Simulation summary

[one-shot HSE06 on r2SCAN+rVV10 orbitals and geometries] unsupported (101) nanosheet comprising 8 cationic layers of orthorhombic Pca21-HfO2, bulk P ∥ c, 1×2 cell, 1 × [F⁻(ads) on the +P face, substitutional F_O on the −P face] per 73 Å² cell (remark: not checked against measurements; includes the effect of the field from its faces' net charge; the bare film is only metastable): energy change from the bare film (per pair of charges put on the faces, taking up HF and giving off H2O, negative if favorable) = -4.724 eV
[r2SCAN meta-GGA] amorphous In-Ga oxide (In:Ga = 1:5), O atom (bonded to 1 In and 2 Ga; 3.34 Å from the defect) at an O vacancy (charge +2; the missing O was bonded to 3 Ga; nearest metals Ga at 1.9 Å, Ga at 2.2 Å, Ga at 2.8 Å, Ga at 3.0 Å and Ga at 3.3 Å) (remark: such values missed their lab check; a learned potential made the glass; includes a lasting rearrangement of the glass; the sign means little, as η is near 1): quadrupole coupling C_Q of ¹⁷O = -3.86 MHz, field-gradient asymmetry η = 0.96
[ωB97M-V/SMD//B3LYP-D4] the aqueous cleavage of the Ga-O bond of GaF2(H2O)-OGa(OH)2(H2O) (a cluster model of Ga2O3) by HF with H3O⁺, 3 further explicit waters, etchant at 1 mol/L, its parts already together, a path on which the metal first binds the new group (remark: this method missed its lab check; includes the metal's uptake of water; the metal may hold too few waters; forms with a further bridge, which can be much lower, were left out): electronic energy of the product complex relative to the separated reactants = -151.4 kJ/mol
[HSE06-D3(BJ) on r2SCAN+rVV10 geometries] 6-layer WSe2 with stacking order AbA-CaC-AbA-BcB-AbA-BcB, stacking order: bottom → top, anions: uppercase (remark: not checked against measurements): electrostatic potential step (vacuum above minus below) = -46.3 mV, out-of-plane 2D polarization (positive upward) = -0.410 pC/m
[PBEsol ΔSCF on r2SCAN+rVV10 geometries] amorphous Al2O3 with 7.2 OH per nm², surface Al atom (bonded to 4 O; 3.0 Å below the adsorbate-free surface's top heavy atom) beside the adsorbed product of the step O-H* + InMe3 → O-InMe2* + CH4, coverage 0.90 per nm² (remark: its lab check passed, but had no case like this; one small patch, and a learned potential made the glass; the surface is metastable, as it has a lower form; the product may have lower forms): core-level Al 2p3/2 binding-energy shift (relative to the substrate's own line) = 0.47 eV
[r2SCAN with a full core hole] amorphous ternary oxide containing indium and zinc in a mole ratio of 1 to 1, O atom (neighbours In at 2.04 Å (which has 5 O), In at 2.12 Å (5 O), In at 2.27 Å (6 O); 3.03 Å from the defect) at an O vacancy (charge +2; the missing O was bonded to 4 In; nearest metals In at 2.6 Å, In at 2.7 Å, In at 2.7 Å, In at 2.8 Å and Zn at 3.4 Å), 1 eV broadening applied, energy calibrant: measured ZnO peak (remark: not checked against measurements; a learned potential made the glass; includes a lasting rearrangement of the glass): peak cross-section of the O K-edge absorption (1st of 3 peaks) = 0.95 Mb, peak cross-section of the O K-edge absorption (2nd of 3 peaks) = 0.62 Mb, peak cross-section of the O K-edge absorption (3rd of 3 peaks) = 0.64 Mb
[r2SCAN meta-GGA] low-density a-InGaZnO4 (ρ = 5.24 g/cm³), Ga atom (bonded to 4 O; 3.54 Å from the defect) at an O vacancy holding one H (charge -1; as H on metal; the missing O was bonded to 2 In and 1 Zn; nearest metals In at 1.5 Å, In at 1.8 Å, Zn at 2.1 Å, Ga at 3.3 Å and Zn at 3.5 Å) (remark: such values missed their lab check; a learned potential made the glass; it may ionize in a larger cell; metals trap two of the electrons, and in HSE06 such forms are almost never as stable as charge +1): quadrupole coupling C_Q of ⁷¹Ga = -21.3 MHz, field-gradient asymmetry η = 0.77
[PBEsol ΔSCF on r2SCAN geometries] amorphous HfO2 layer between (001)-oriented Ti3AlC electrodes, Hf atom (bonded to 6 O at 2.03 to 2.29 Å and 1 Al at 3.33 Å; 4.0 Å from the defect's centre; 2.8 Å into the amorphous HfO2 from the electrode's outer plane) at C on O's site (0.4 Å outside the electrode's outer plane) in a stack (remark: atoms' shifts narrowly missed their lab check; one small model of the interface; includes a wider rearrangement of the stack; atoms move off their sites; the stack's own moments are left out; a final state screened by an electron from the metal, up to 1 eV under the poorly screened one; the oxide's binding energies are probably too high): difference of the Hf 4f binding energy from that of gaseous HfF4 (the solid's counted from the Fermi level, and the gas's from the vacuum level) = -8.67 eV
[G0W0@ωB97X-D3(BJ)//ωB97X-D3(BJ)] gaseous Ni(CO), name: carbonylnickel (remark: not checked against measurements): binding energy of occupied level 7 (counted from the highest, with levels of like energy grouped) = 34.1 eV
[DFT (PBEsol)] lone Pt adatom at a square-microfaceted A step on Al(111) (remark: the adatom is metastable, as it's lower once it enters or rearranges the surface): energy at the step's foot relative to the terrace = -1.175 eV
[BEEF-vdW + harmonic transition-state theory on rescaled rev-vdW-DF2 geometries and vibrations] outward diffusive transport of sulfur at the stepped (211)-oriented Ir surface, S_sub → S_ads at 1.4 atoms nm⁻², minimum-energy sites, subsurface site taken within the first 2.15 Å (remark: not checked against measurements; a host atom moved far off its site; the saddle leads to a state with a displaced host atom): log10 of the rate constant in s⁻¹ (200 °C) = 12.0, log10 of the rate constant in s⁻¹ (300 °C) = 12.2, log10 of the rate constant in s⁻¹ (400 °C) = 12.3
[HSE06 on r2SCAN geometries] amorphous In-Ga-Zn oxide (In:Ga:Zn = 3:1:1), In atom (bonded to 6 O; 3.95 Å from the defect) at an O vacancy (charge 0; the missing O was bonded to 2 In and 1 Ga; nearest metals In at 1.4 Å, Ga at 1.8 Å, In at 2.9 Å, In at 3.3 Å and Zn at 3.5 Å) (remark: such values missed their lab check, which had only other elements; a learned potential made the glass; includes a lasting rearrangement of the glass): quadrupole coupling C_Q of ¹¹⁵In = 144 MHz
[r2SCAN+rVV10] GaN (0001) face bearing NH3 on one in four first-layer Ga atoms and NH2 on all the others, once it has adsorbed 7.6 HF/nm², A = 1.05 nm² per surface cell (remark: the polar slab has an unscreened field): mean Bader charge before the modification (surface Ga bonded to 1 F of the added atoms) = 1.68 e, mean Bader charge after the modification (surface Ga bonded to 1 F of the added atoms) = 1.77 e, mean length of the intact back bonds to N before the modification (surface Ga bonded to 1 F of the added atoms) = 1.949 Å, mean length of the intact back bonds to N after the modification (surface Ga bonded to 1 F of the added atoms) = 1.930 Å
[r2SCAN+rVV10 on rev-vdW-DF2 geometries] bare (110)-oriented RuO2 surface, ordered monolayer of the sulfonic acid C6H6O3S (R-SO3H → RSO3* + H*, R = phenyl, H* on a surface anion), areal density 3.4 nm⁻², 2-molecule supercell (remark: not checked against measurements; r2SCAN+rVV10's magnetism here may be an artefact; without spin, though the layer may be magnetic): reaction energy per molecule (from the uncoated surface and the gas, negative if favourable) = -3.13 eV
[r2SCAN meta-GGA] zircon (ZrSiO4), Si monovacancy, total magnetization (μB): 1 for q = -1, 0 for q = -2, metastable minimum for q = -1 (remark: one charge is never the lowest (negative U); such values missed their lab check): relaxation energy (charge -1, from the geometry of charge -2) = 1.38 eV, Huang Rhys factor (charge -1, from the geometry of charge -2) = 44, effective phonon energy (charge -1, along the -1/-2 configuration coordinate) = 27 meV, relaxation energy (charge -2, from the geometry of charge -1) = 1.64 eV, Huang Rhys factor (charge -2, from the geometry of charge -1) = 41, effective phonon energy (charge -2, along the -1/-2 configuration coordinate) = 35 meV
[r2SCAN+rVV10//rev-vdW-DF2] the reaction ZrCl4(g) + 4 SiH2I2(g) → ZrSi2(s) + 2 SiCl2(g) + 4 H2(g) + 8 I(g) (remark: this method missed its lab check, putting depositions too far uphill): electronic reaction energy = 17.93 eV, reaction free energy with each gas at 1 bar (200 °C) = 13.28 eV, reaction free energy with each gas at 1 bar (300 °C) = 12.35 eV, reaction free energy with each gas at 1 bar (400 °C) = 11.41 eV